Q: What does rev-vdW-DF2//r²SCAN+rVV10 give for the reaction O-WCl4* + Si2H6 → O-WHCl3* + SiH2(SiH3)Cl (ligand swap with a co-reactant; following O-H* + WCl5 → O-WCl4* + HCl; the grafted W is bonded to one O and one OH of the surface) on low-cristobalite SiO2(101) with 4.9 single silanol groups per square nanometre (1.63 nm² supercell) (remark: not checked against measurements; the reference surface relaxed to a lower form)?
A: The barrier height referenced to the adsorbed state is 0.90 eV, the TS energy vs. separated reactants is 0.56 eV, the reverse barrier from the adsorbed products is 0.66 eV and the ΔE‡_overall, largest rise from any state to a subsequent one, desorption step included is 0.90 eV.